DFT results

r²SCAN predicts that Zn₃S₂Te [P3m1, No. 156] ((0001) plane strained biaxially by -1%) has a calculated band gap of 0.7 eV.
HISS gives RbMg4SbBi2 [P4/mmm] a calculated band gap of 1.4 eV.